DFT results

1. amorphous indium gallium oxide with an atomic In:Ga ratio of 1:5, Ga atom (bonded to 4 O; 3.87 Å from the defect) (the higher in coupling of 2 such) at an O vacancy (charge +2; the missing O was bonded to 3 Ga; nearest metals Ga at 1.8 Å, Ga at 1.9 Å, Ga at 3.3 Å, Ga at 3.5 Å and Ga at 3.6 Å): DFT-r2SCAN (remark: such values missed their lab check; a learned potential made the glass; includes a lasting rearrangement of the glass) quadrupole interaction constant C_Q of the ⁷¹Ga nucleus -9.0 MHz, quadrupolar asymmetry 0.83